DFT results

Co7 Rh1 (#225), ε_biax = +4.5% in the (001) plane, all other strains zero | PBEsol | E(ε) − E(0) 62.44 meV/atom | mean in-plane stress σ_∥ (positive = tensile) 18.50 GPa
Mn1 Pd3 Ti4 (#123) | PBEsol | bulk modulus K 178 GPa
hafnium lead carbide MAX phase | PET-OMat-S (machine-learned potential) | E_form -0.66 eV/atom
Al2GaN2As (I4mm) | LDA (remark: doubtful: it includes the strain energy of another functional's geometry) | E_form -0.42 eV/atom
Cd1 F6 Mo1 (#148) | AK13 | calculated VBM–CBM gap 0.70 eV
Al2TeS (P4/mmm) | WC | near-Fermi-level density of states (DOS, window half-width ≈ 0.2 eV) 0.344 states/eV per atom | mean Fermi velocity ⟨v_F⟩ 8.620 10⁵ m/s
Co6 Cr1 V1 (#187) | HISS | calculated VBM–CBM gap 0.00 eV
Cu1 Ga1 Ni2 (#123), same cell size and shape as Ni2CuSn | PBEsol (remark: doubtful) | mean Fermi velocity ⟨v_F⟩ 3.027 10⁵ m/s